r2SCAN gives Sc2Nb (C2/m, #12) a ρ_calc of 4.62 g cm⁻³, a decomposition energy (negative if stable) of 80 meV atom⁻¹, an E_coh of 4.75 eV atom⁻¹ and a density of states at the Fermi level of 0.85 per eV per atom. HSE06 with spin-orbit coupling where it matters, over all directions predicts that LaZnGeH (P3m1, #156) has an effective mass of electrons of 0.26 m0. r2SCAN gives Ag2GeTeS2 (Cmc21, #36) a V/N of 25.2 Å³/atom. G0W0@r²SCAN gives Sr2AuSb (Fm-3m, #225) a theoretical Eg (G0W0, target gap for shifting the spectrum) of 1.05 eV and a theoretical G0W0 band gap of 1.05 eV. optB86b-vdW predicts that Nb2PtTe6 (C2/m) has a formation enthalpy of -0.39 eV atom⁻¹. r2SCAN predicts that wurtzite-stannite Cu2CdSiS4 has a G of 31 GPa and a modulus of elasticity of 83 GPa. LDA predicts that InGa2Te3 (C2/m, #12) has a ρ_calc of 5.87 g cm⁻³ and a decomposition energy (negative if stable) of 18 meV atom⁻¹. r²SCAN, from the Fermi surface gives Ti4SiN3 (P63/mmc, #194) an average plasma frequency ωp of 4.37 eV.